La2SbS [No. 164] / r2SCAN+rVV10 / density of states at the Fermi level with spin-orbit coupling 0.43 per eV per atom